crystal & symmetry & case & functional & remark & result \\
\hline
MoCo$_2$Ni & No. 139 & - & MACE-MPA-0 (machine-learned potential) & - & volume 11.6 Å³ per atom \\
cubic perovskite BaNpO$_3$ & - & - & SevenNet-l3i5 (machine-learned potential) & - & volume 17.4 Å³ per atom \\
Zr$_4$CrAlN$_2$ & No. 187 & - & MACE-MPA-0 (machine-learned potential) & - & lowest optical phonon at the zone centre (negative if imaginary) 52.31 cm⁻¹ \\
Sn$_6$Si$_3$C & No. 119 & - & DFT-PBEsol & - & volume 25.8 Å³ per atom \\
Cs$_2$SnF$_6$ & No. 225 & - & DFT-PBEsol & - & shear modulus (Hill average) 6.30 GPa; Young's modulus (Hill average) 16.52 GPa; elastic constant C11 22.97 GPa; elastic constant C12 10.41 GPa; elastic constant C44 6.31 GPa \\
Al$_2$Ga$_2$P$_3$As & No. 156 & - & DFT-PBEsol & - & median energy of the optical transitions 4.362 eV \\
VMo$_2$SiN$_2$ & No. 99 & - & BEEF-vdW & - & formation energy -0.17 eV per atom \\
CaMgPF & No. 129 & - & rev-vdW-DF2 & - & shear modulus (Hill average) 30.48 GPa; Young's modulus (Hill average) 77.95 GPa; elastic constant C11 127.7 GPa; elastic constant C12 22.16 GPa; elastic constant C13 36.37 GPa \\
Bi1 I6 In1 Na2 & R3, no. 146 & +1% biaxial strain in the (0001) plane & DFT-HSE06 & - & calculated smallest direct gap 2.315 eV; hole mass (harmonic mean over directions) 0.469 m_e; energy relative to the unstrained cell 0.368 meV/atom; mean in-plane stress, positive in tension 0.157 GPa \\
CaCdPH & P63mc & +2% biaxial strain in the (0001) plane & DFT-HSE06 & doubtful: two programs disagree under PBEsol & hole mass (harmonic mean over directions) 0.928 m_e \\
Ba$_2$FePbO$_6$ & No. 225 & at 9 GPa & HSE12s & not the ground state & calculated band gap 0.00 eV \\
PAt3 & R-3 & - & DFT (LDA) & - & calculated band gap 1.32 eV \\